First-principles data

A Zn atom (with a share of the trapped electrons; neighbours O at 2.02, 2.10 and 2.18 Å; nearest metal Zn at 2.57 Å; 1.58 Å from the defect) at an O vacancy (charge 0; the missing O was bonded to 2 In and 2 Zn; nearest metals Zn at 1.6 Å, Zn at 1.9 Å, In at 2.1 Å, In at 2.5 Å and Ga at 3.4 Å) in amorphous 2:1:1 indium-gallium-zinc oxide was studied in LAK ΔSCF on r2SCAN geometries (remark: not checked against measurements; a learned potential made the glass), where its Zn 2p chemical shift in binding energy, referenced to the average of all Zn sites in the defect-free film equals 0.28 eV.
Within HSE06-D3(BJ)//r2SCAN+rVV10, the etch step (*Si)2SiBr2 + HBr(g) → (*Si)SiBr3 + *SiH (HBr breaking the Si-Si back bond; once the site has reacted with 1 HBr) on Si(100)-(2×1), with one H on each dimer atom (1.18 nm² cell) (remark: r2SCAN+rVV10 missed its lab check on barriers) is found to have a ΔE‡ relative to the adsorbed reactants of 1.46 eV, a saddle-point energy relative to the separated-reactant asymptote of 1.22 eV and a reverse barrier of 1.72 eV.
gaseous GaMe(NHMe) (name: methyl(methylamido)gallium) was studied in ωB97M-V without VV10//ωB97X-D3(BJ), where its μ equals 0.48 D.
Within ωB97M-V//ωB97X-D3(BJ), the fragmentation of an isolated SiCl₃(NSi₂H₆) molecule into SiCl₃⁻ and NSi₂H₆ upon electron attachment (remark: not checked against measurements) is found to have a thermochemical threshold at 0 K of 1.98 eV.
Within harmonic transition-state theory on rev-vdW-DF2, the reaction NiCl* → Ni* + Cl* on Al/Ni-terminated NiAl(110) precovered with 7.5 AlCl per nm² (0.94 nm² cell) (remark: this method missed its lab check on clean surfaces' barriers; the layer rearranges into a higher form than its reference, and a lower one may exist; an adsorbed state may be short-lived; the barrier may be far too high, as the top wasn't joined to the reactant; no saddle, as the path falls straight to the products) is found to have a base-10 logarithm of the per-site reverse rate constant in s⁻¹ at 300 °C and unit coverages of 1.1.
Within r2SCAN + a Boltzmann size-effect model, Ni₂LaSi (#166) ((112̄0) single crystal, transport along [11̄01̄], fully diffuse surface scattering (p = 0)) (remark: not checked against measurements; its bulk resistivity comes from a calculation that missed its lab check) is found to have a square-wire resistivity at 295 K and 5 nm linewidth of 93.2 μΩ·cm, a square-wire resistivity at 295 K and 10 nm linewidth of 66.1 μΩ·cm and a square-wire resistivity at 295 K and 20 nm linewidth of 52.6 μΩ·cm.
Within r2SCAN-D4//ωB97X-D3(BJ), the gas-phase formation of Rh(CH₃)(CO)₂ and Al(CH₂CHCH₂)(CH₃)₂ from Rh(CH₂CHCH₂)(CO)₂ and Al(CH₃)₃ via ligand exchange (remark: not checked against measurements) is found to have an enthalpy change of the reaction at 298 K of 149.9 kJ mol⁻¹.
Within CCSD(T)//PBE0-D3(BJ), the gas-phase reaction Fe(CO)4(NMe3) → Fe(CO)3(NMe3) + CO (remark: a ground state's spin is unsure; a large T1 diagnostic; the program warned about an electronic state) is found to have a bond dissociation enthalpy, ΔH_298 of 134.3 kJ mol⁻¹.
gaseous SOI2 (name: diiodooxosulfur) was studied in ωB97X-D3(BJ), where its zero point energy (ZPE) equals 0.161 eV.
Within vdW-DF2, HfCp(NMe2)3 adsorbed on bare Mo(110) (associative (non-dissociative) adsorption at 0.89 nm⁻²) (remark: the same calculation in r2SCAN+rVV10 missed its lab check) is found to have an adsorption energy E_ads (negative = exothermic) of -1.33 eV.
Within HSE06 + one-dimensional multiphonon theory, ruthenium replacing aluminum (Ru(Al)) in wurtzite aluminium nitride (#186) (total magnetic moment 2 μB for q = -1 and 3 μB for q = -2) (remark: the spin is unsure; a lower electronic state was found; the carrier changes its orbital on the way; other routes probably dominate; such values missed their lab check badly, and real capture can be far faster) is found to have a direct non-radiative multiphonon capture cross-section for electrons at 300 K, defect initially in charge state -1 of 7e-21 cm², a direct non-radiative multiphonon capture cross-section for electrons at 150 K, defect initially in charge state -1 of 1.5e-21 cm², a direct non-radiative multiphonon capture cross-section for electrons at 450 K, defect initially in charge state -1 of 1.3e-20 cm², an electron trapping coefficient at 300 K via direct multiphonon emission, trap charge state -1 prior to capture of 1.5e-13 cm³/s and an activation energy of the electron capture cross-section near 300 K, charge state -1 of 0.05 eV.
Within r2SCAN, the 14 O atoms (those within 4 Å of the defect) at an O vacancy holding one H (charge -1; as H on metal; the missing O was bonded to 2 In and 1 Zn; nearest metals In at 1.9 Å, Zn at 2.2 Å, In at 2.2 Å, Ga at 3.3 Å and Ga at 3.6 Å) in amorphous InGaZnO₄ (remark: not checked against measurements; a learned potential made the glass; it may ionize in a larger cell; metals trap two of the electrons, and in HSE06 such forms are almost never as stable as charge +1; includes a lasting rearrangement of the glass; without the cell's charged background, about 0.2 eV higher per unit of positive charge) is found to have an average O 1s XPS binding-energy shift (initial-state approximation, referenced to the same atoms without the defect) of -0.08 eV.
a free-standing α-Ga₂O₃(112̄0) thin film (corundum, R3̄c, 6 cation layers) (indices for (a, b, c) = (5.0, 5.0, 13.4) Å, 2 HF(ads) per 39 Å² on each side) was studied in r2SCAN+rVV10 (remark: not checked against measurements; sensitive to the arrangement of H), where its vacuum-level difference ΔE_vac between the two sides (absolute value) equals 0.00 eV and its ionisation energy change ΔIE from the bare film (bulk band-edge reference, two-face average) equals -0.19 eV.
AlMe2Cl adsorbed on GaN(10-10), with one F on each top Ga and one H on each top N (associative (non-dissociative) adsorption at 1.01 nm⁻²) was studied in RPBE-D3//r2SCAN+rVV10 (remark: not checked against measurements; at best metastable, as a reacted form is lower in r2SCAN+rVV10), where its adsorption energy referenced to ½ [Me2AlCl]2 equals -0.53 eV.
[PbF₃]⁻ dissolved in water (trigonal-pyramidal coordination, total spin 0) was studied in ωB97M-V/SMD//B3LYP-D4 with no outer waters, where its HOMO energy level (E_HOMO) equals -9.953 eV, its orbital energy of the possibly diffuse LUMO equals 1.180 eV, its implicit-solvent free energy of solvation equals -309.3 kJ mol⁻¹ and its dipole moment about the center of mass equals 11.33 D.
The reaction N-H* + MoCl5 → N-MoCl4* + HCl at a full inhibitor layer of benzoic acid (bound by PhCOOH + NH2* → C7H5O2* + NH3; 4.3 per nm²), less one molecule per cell, on amorphous Si3N4 with 4.3 NH2 and 4.3 NH per nm² (1.16 nm² cell, gas at 10 Pa) was studied in transition-state theory on HSE06-D3(BJ)//r2SCAN+rVV10 (remark: not checked against measurements; its edge-sharing tetrahedra may be unusually reactive; its electronic state is in doubt; one patch of a glass that a learned potential made; the slab has a lower form; with estimated vibrations), where its log10(r_net / s⁻¹) per site at 250 °C, competing reactions neglected equals -14.2, its log10(r_net / s⁻¹) per site at 400 °C, competing reactions neglected equals -11.5 and its log10(r_net / s⁻¹) per site at 550 °C, competing reactions neglected equals -9.8.
Within a collision-limit estimate on ωB97M(2)//PBE0-D3(BJ), the gas-phase reaction Ga(OtBu)3 → Ga(OtBu)2 + OtBu (remark: not checked against measurements) is found to have a common logarithm of an upper bound on the high-pressure-limit rate constant in s⁻¹ at 200 °C of -22.3, a common logarithm of an upper bound on the high-pressure-limit rate constant in s⁻¹ at 300 °C of -14.7 and a common logarithm of an upper bound on the high-pressure-limit rate constant in s⁻¹ at 400 °C of -9.4.
Within HSE06-D3//r2SCAN+rVV10, AlMe3 adsorbed on hydroxylated rutile SnO2(110), with 4.7 terminal OH and 4.7 bridging OH per nm² (associative (non-dissociative) adsorption at 0.78 nm⁻²) (remark: not checked against measurements; depends on the slab's thickness; at best metastable, as a reacted form is lower in r2SCAN+rVV10) is found to have an adsorption energy with respect to half a free trimethylaluminum dimer of -0.84 eV.
H2 adsorbed on methylated amorphous SiO2 (a model of SiOCH), with 2.8 Si-CH3 and 1.4 OH per nm², carrying the product of O-H* + MoCl5 → O-MoCl4* + HCl (1.45 nm² cell) was studied in transition-state theory on r2SCAN+rVV10 (remark: not checked against measurements; one patch of a glass that a learned potential made; the reference surface relaxed to a lower form; the slab may have a lower form), where its log10 of the prefactor of molecular desorption in s⁻¹ at 250 °C equals 11.8, its 150 °C rate constant for desorption as the intact molecule, as log10(k/s⁻¹) equals 12.5, its 250 °C rate constant for desorption as the intact molecule, as log10(k/s⁻¹) equals 12.3, its 350 °C rate constant for desorption as the intact molecule, as log10(k/s⁻¹) equals 12.2 and its 450 °C rate constant for desorption as the intact molecule, as log10(k/s⁻¹) equals 12.1.
Within transition-state theory on r2SCAN+rVV10, the reaction La-O + H2O → La-OH + H-O of one molecule with one La-O bond in a-La₂Si₂O₇ (single typical site, bond length 2.64 Å, first shell of target La: 8 O, of leaving O: 1 Si and 3 La, angles to the bond at O: 94°, 98°, 113°) (remark: not checked against measurements; a learned potential made the glass; other bonds change too; may be several orders of magnitude too high; the search is unsure in glasses with a metal; the attacked bond doesn't fully break; a higher saddle may lie on the way; no tunnelling or back reaction) is found to have a lg k at 25 °C (rate constant k in s⁻¹, reactant molecule already beside the bond) of -8.3 and a log₁₀ of the pseudo-first-order rate constant per bond in s⁻¹, in equilibrium with gas at 1 bar and 25 °C of -8.3.
Within r2SCAN (VASP), Ti substituting for In at the (111) coherent twin boundary in indium monophosphide (#216) (polar rotation twin boundary, defect charge +1, with respect to the same defect in the bulk on the lower-energy side) (remark: not checked against measurements; uncertain by about 0.005 eV from the potential step across the fault) is found to have a site energy E_site in hexagonal (ABA) stacking at a distance of 1.3 Å from the central plane of the fault in the anion-face direction of -0.026 eV, a segregation energy in a cubic-stacked layer 2.1 Å from the fault centre towards the cation face of -0.006 eV, a site energy at 4.7 Å from the fault center toward the anion face (cubic stacking) of 0.009 eV and a segregation energy in a cubic-stacked layer 5.6 Å from the fault centre towards the cation face of 0.004 eV.
A Cl atom (bonded to Ti and Si of the surface) of reacted Si2Cl6 (split into Cl2Si2 (on Si and Ti), 3 × Cl (on Ti) and Cl (on Si and Ti)) on bare C54-TiSi2(001) (coverage 0.64 per nm²) was studied in PBEsol ΔSCF on r2SCAN+rVV10 geometries (remark: not checked against measurements; the thin slab distorts; the surface is metastable, as it has a lower form; other products may be lower), where its ΔE_B(Cl 2p3/2) relative to Si-bonded Cl in Si₂Cl₆ gas with the surface's pre-adsorption work function added equals -4.17 eV.
Within RPBE//PBE0-D3(BJ), the gas-phase reaction Ta(N(CH3)2)5 → TaH(N(CH3)2)4 + CH3NCH2 (remark: the same calculation in ωB97M-V missed its lab check on main-group barriers) is found to have a ΔH‡_298 (single step) of 149.3 kJ mol⁻¹.
YCd3 (Cmcm) (r2SCAN structure, axes c < a < b) was studied in r2SCAN, where its G/A (ballistic) across (111) equals 0.521 ×10¹⁵ S/m².